Simulation summary

According to PBE0-D3(BJ)//ωB97X-D3(BJ), the gas-phase insertion TaF5 + SiH2 → Ta(SiH2F)F4 (remark: the same calculation in ωB97M-V missed its lab check on transition metals' reaction enthalpies) has a reaction enthalpy ΔHr (298 K) of -186.2 kJ mol⁻¹.
According to ωB97M(2)//PBE0-D3(BJ), the gas-phase reaction CH3CH2I → C2H4 + HI (remark: not checked against measurements) has a heat of reaction, ΔH, at 298 K of 92.8 kJ mol⁻¹.
According to RPBE//PBE0-D3(BJ), the gas-phase reaction HCHO → HCO + H (remark: not checked against measurements) has a heat of reaction, ΔH, at 298 K of 342.9 kJ mol⁻¹.
According to r2SCAN-D4//ωB97X-D3(BJ), the ligand-exchange channel of the gas-phase AlCl3 + SiH3N(CH3)2 reaction leading to Al(N(CH3)2)Cl2 + SiH3Cl (remark: not checked against measurements) has a reaction enthalpy ΔHr (298 K) of 9.9 kJ mol⁻¹.